CrTi₂N₃ (1 3 0) surface in No. 71
functional: r2SCAN
specific surface energy: 1.40 J m-2

AlTaMoO₆ (1 2 0) surface in No. 14
functional: r2SCAN+rVV10
specific surface energy: 1.87 J m-2

BaCeGd₁₁Cu₃O₂₄ (1 0 1) surface in No. 1
functional: r2SCAN
remark: may be polar
specific surface energy: 0.95 J m-2

calcium-ferrite-type CaGa₂O₄ (0 1 1) surface
functional: r2SCAN
specific surface energy: 1.50 J m-2

MgHg₃Te₄ (1 0 1) surface in No. 121
functional: r2SCAN+rVV10
remark: perhaps lowered by a distortion
specific surface energy: 0.34 J m-2

Ta₂Co₂GaSb (0 1 0) surface in No. 26
functional: r2SCAN+rVV10
specific surface energy: 1.78 J m-2

cobalt(II) telluride (112̄2) surface in No. 194
functional: r2SCAN
specific surface energy: 0.62 J m-2

TlO(OH) in No. 14, (1 1 1̄) face
functional: r2SCAN+rVV10
specific surface energy: 0.84 J m-2

IrSiTe (1 1 1̄) surface in No. 15
functional: r2SCAN+rVV10
specific surface energy: 1.47 J m-2

PdAlTe₂ (0 0 1) surface in No. 10
functional: r2SCAN+rVV10
specific surface energy: 0.18 J m-2

Cu2SiTe2Se in Cmc21, (110) surface
functional: r2SCAN+rVV10
specific surface energy: 0.43 J m-2

MoSi2-type Zr₂Pd (1 1 0) surface
functional: r2SCAN
specific surface energy: 1.84 J m-2

yttrium monosilicide (1 1 0) surface in No. 141
functional: r2SCAN+rVV10
specific surface energy: 1.27 J m-2

TlBa₄InTa₂O₁₂ (1 1 0) surface in No. 88
functional: r2SCAN
specific surface energy: 1.16 J m-2

TaNb in Cmmm, (112) surface
functional: r2SCAN
specific surface energy: 2.63 J m-2

Ag₄MgCd₈In₃Se₁₅I (0 1 0) surface in No. 6
functional: r2SCAN
specific surface energy: 0.33 J m-2

ScGe₂VSe₆ (0 1 1) surface in No. 22
functional: r2SCAN+rVV10
remark: perhaps lowered by a distortion
specific surface energy: 0.38 J m-2

CaPd₉Hg₂ (011̄2) surface in No. 166
functional: r2SCAN
specific surface energy: 1.12 J m-2

Cs₄Li₄Cu₂Ga₂Se₅S₃ (0 0 1) surface in No. 1
functional: r2SCAN
remark: may be polar
specific surface energy: 0.86 J m-2

KNa₂Sb (1 1 1) surface in No. 225
functional: r2SCAN+rVV10
specific surface energy: 0.40 J m-2

Mg₂GaB (0001) surface in No. 164
functional: r2SCAN
specific surface energy: 0.65 J m-2

BaRu₂Si₂ (1 1 1) surface in No. 70
functional: r2SCAN
specific surface energy: 1.19 J m-2

AlMo₃Si₂ON₈H₃ (101̄2) surface in No. 156
functional: r2SCAN+D4
remark: may be polar
specific surface energy: 3.30 J m-2

BaHg₆In₁₄Se₁₄ (0001) surface in No. 174
functional: r2SCAN+rVV10
specific surface energy: 0.21 J m-2